DFT results

- Zn7O6S (R3, no. 146): DFT (r2SCAN) cell volume per atom 13 Å3/atom
- ZrCuSiAs-type LaZnAsO (P4/nmm), temperature: 300: DFT (r2SCAN) largest eigenvalue of κ_lat (r2SCAN, phonon BTE, T = 300 K) 7.35 W/(m K), isotopically pure average lattice thermal conductivity at 300 K (r2SCAN, BTE) 5.96 W/(m K), 4ph scattering rate Γ_4ph normalised by the total rate for heat-carrying modes at 300 K (BTE with r2SCAN force constants) 6.8 %, mean free path above which phonons carry half of the heat at 300 K (Boltzmann transport, r²SCAN) 19.9 nm, κL along a at 300 K (BTE, r2SCAN) 7.35 W/(m K), lattice thermal conductivity along the b axis at 300 K (BTE, r2SCAN) 7.35 W/(m K)